First-principles data

r2SCAN gives CoNi7 (Im-3m) an enthalpy of formation of 0.10 eV/atom.